We ran r2SCANh on CsRuP<sub>2</sub>O<sub>8</sub> (C2/m, monoclinic) and found that its total magnetic moment per atom is 0.00 μ_B/atom.

We ran r²SCAN on CoVB<sub>8</sub> (P2/m, monoclinic) and found that its total magnetic moment per atom is 0.04 μ_B/atom.

When InPtIrLu (F-43m, cubic) is calculated with r²SCAN, the total magnetic moment per atom is 0.00 μ_B/atom.

When V<sub>2</sub>ScK<sub>2</sub>CsO<sub>8</sub> (P-3m1, trigonal) is calculated with r2SCAN+rVV10, the calculated band gap E<sub>g</sub> is 3.55 eV.